Computed values

Calculations on Ta2WAl3 (#166) with SevenNet-l3i5 (machine-learned potential) yield an E_form of -0.24 eV/atom.
With SevenNet-0 (machine-learned potential), we obtain for KNaTiF6 (P312) an E_form of -3.22 eV/atom.
With WC, we obtain for BaCdO2 (#152) an E_form of -1.95 eV/atom.
With GGA-PBEsol, we obtain for Al7P2AsSb4 (#160) an E_form of -0.23 eV/atom.
Calculations on Ta2TiSi3C6 (P3m1) with r²SCAN yield an E_form of -0.13 eV/atom.
Calculations on ordered In0.5Ga0.5Se (#15) with GGA-PBEsol yield an E_form of -0.47 eV/atom.
With SCAN+rVV10, we obtain for Rh6GaSn (#65) an E_form of -0.28 eV/atom.
With GGA-PBEsol, we obtain for ordered TiWGe0.5Si0.5 (#99) an E_form of -0.40 eV/atom.
Calculations on stannite-type copper zinc silicon sulfide with WC yield an E_form of -0.59 eV/atom.
With optB88-vdW, we obtain for PbMn2I6 (C2/m) an E_form of -0.94 eV/atom.
With DFT-LDA, we obtain for ordered ZnS0.75Se0.25 (#139) (remark: doubtful: it includes the strain energy of another functional's geometry) an E_form of -0.54 eV/atom.
With GGA-PBEsol, we obtain for ordered Cs0.4Li0.6I (#12) an E_form of -1.51 eV/atom.